r2SCAN+rVV10 run on Al2SbAs (space group I-42d) finished: mean energy of the filled arsenic 4s states measured from the valence band edge = -11.07 eV, n(As 4p) per atom summed over filled states = 3.9, mean energy of the filled arsenic 4p states measured from the valence band edge = -2.93 eV
r2SCAN+rVV10 run on BiZnCl5 (space group C2/c) finished: mean energy of the filled chlorine 3p states measured from the valence band edge = -1.86 eV
r2SCAN+rVV10 run on KCeZnSe3 (space group Cmcm) finished: mean energy of the filled zinc 3d states measured from the valence band edge = -7.71 eV, n(Se 4p) per atom summed over filled states = 4.9, mean energy of the filled selenium 4p states measured from the valence band edge = -2.93 eV
r2SCAN+rVV10 run on Ga2Te5 (space group C2/m) finished: mean energy of the filled tellurium 5p states measured from the valence band edge = -2.64 eV
r2SCAN+rVV10 run on Ho4Te3S4 (space group C2/m) finished: mean energy of the filled sulfur 3p states measured from the valence band edge = -2.38 eV
r²SCAN run on CaNiUS3 (space group Cmcm) finished: mean energy of the filled sulfur 3p states measured from the valence band edge = -4.37 eV
r2SCAN+rVV10 run on InSbSe (space group Cm) finished: mean energy of the filled antimony 5p states measured from the valence band edge = -1.94 eV, n(Se 4p) per atom summed over filled states = 4.5, mean energy of the filled selenium 4p states measured from the valence band edge = -2.66 eV
r2SCAN+rVV10 run on C6H9BBr3P (space group P21/c) finished: mean energy of the filled bromine 4p states measured from the valence band edge = -1.33 eV
r2SCAN+U run on Cs2AgPuI6 (space group C2/m) finished: mean energy of the filled plutonium 5f states measured from the valence band edge = -0.93 eV, n(I 5p) per atom summed over filled states = 5.4, mean energy of the filled iodine 5p states measured from the valence band edge = -1.70 eV
r2SCAN+rVV10 run on BaAgScSe3 (space group P21/m) finished: mean energy of the filled selenium 4p states measured from the valence band edge = -2.51 eV
r2SCAN+rVV10 run on Cs3Sr2US6 (space group C2/m) finished: mean energy of the filled sulfur 3p states measured from the valence band edge = -1.62 eV
r2SCAN+rVV10 run on cubic Cs2SnBr6 finished: mean energy of the filled bromine 4p states measured from the valence band edge = -1.23 eV
r2SCAN+rVV10 run on K2Pb3I8 (space group C2/m) finished: mean energy of the filled iodine 5p states measured from the valence band edge = -1.25 eV
r2SCAN+rVV10 run on Rb2MgPa2Te6 (space group C2/m) finished: mean energy of the filled tellurium 5s states measured from the valence band edge = -10.73 eV, n(Te 5p) per atom summed over filled states = 4.7, mean energy of the filled tellurium 5p states measured from the valence band edge = -2.33 eV
r²SCAN run on La2Ag2As3 (space group C2/m) finished: mean energy of the filled arsenic 4s states measured from the valence band edge = -10.67 eV, n(As 4p) per atom summed over filled states = 3.8, mean energy of the filled arsenic 4p states measured from the valence band edge = -2.61 eV
r2SCAN+rVV10 run on Li3UTe4 (space group P2/c) finished: mean energy of the filled tellurium 5p states measured from the valence band edge = -1.78 eV
r²SCAN run on Gd3AgSnS7 (space group P63) finished: mean energy of the filled tin 5s states measured from the valence band edge = -8.41 eV, n(Sn 5p) per atom summed over filled states = 1.9, n(S 3p) per atom summed over filled states = 4.7, mean energy of the filled sulfur 3p states measured from the valence band edge = -2.33 eV
r2SCAN+rVV10 run on KNd3Te8 (space group P21/c) finished: mean energy of the filled tellurium 5p states measured from the valence band edge = -2.24 eV
r2SCAN+rVV10 run on Rb2KAlP2 (space group Ibam) finished: mean energy of the filled phosphorus 3p states measured from the valence band edge = -1.44 eV
r2SCAN+rVV10 run on C15H20Cl2SiZr (space group P-1) finished: mean energy of the filled chlorine 3p states measured from the valence band edge = -2.11 eV
r2SCAN+rVV10 run on K2MgSnCl6 (space group P21/c) finished: mean energy of the filled chlorine 3p states measured from the valence band edge = -2.34 eV
r2SCAN+rVV10 run on K2NpBr6 (space group P-31m) finished: mean energy of the filled bromine 4p states measured from the valence band edge = -1.58 eV
r2SCAN+rVV10 run on Tl3Nd2PmSe6 (space group C2/m) finished: mean energy of the filled selenium 4p states measured from the valence band edge = -2.50 eV
r²SCAN run on Na2Cr2SbS6 (space group C2/m) finished: mean energy of the filled sulfur 3p states measured from the valence band edge = -3.34 eV
r2SCAN+rVV10 run on Ba3YbInS6 (space group R-3c) finished: mean energy of the filled indium 5s states measured from the valence band edge = -6.06 eV, n(In 5p) per atom summed over filled states = 1.7, n(S 3p) per atom summed over filled states = 5.1, mean energy of the filled sulfur 3p states measured from the valence band edge = -1.46 eV
r2SCAN+rVV10 run on BaZnSiS4 (space group Fdd2) finished: mean energy of the filled sulfur 3p states measured from the valence band edge = -1.87 eV
r2SCAN+rVV10 run on Pb2SBr2 (space group Cmcm) finished: mean energy of the filled bromine 4p states measured from the valence band edge = -2.60 eV
r2SCAN+rVV10 run on TmHBrCl (space group P63mc) finished: mean energy of the filled chlorine 3p states measured from the valence band edge = -2.80 eV
r2SCAN+rVV10 run on AgAlTeSe (space group Cc) finished: mean energy of the filled tellurium 5p states measured from the valence band edge = -2.44 eV, n(Se 4p) per atom summed over filled states = 4.7, mean energy of the filled selenium 4p states measured from the valence band edge = -3.18 eV
r2SCAN+rVV10 run on Sr2Ag2USe5 (space group C2/m) finished: mean energy of the filled selenium 4p states measured from the valence band edge = -2.81 eV
r2SCAN+rVV10 run on MnGe6Se8 (space group R-3) finished: mean energy of the filled selenium 4p states measured from the valence band edge = -3.03 eV
r2SCAN+rVV10 run on KTlPdBr6 (space group C2) finished: mean energy of the filled palladium 4d states measured from the valence band edge = -1.77 eV, n(Br 4p) per atom summed over filled states = 5.3, mean energy of the filled bromine 4p states measured from the valence band edge = -2.08 eV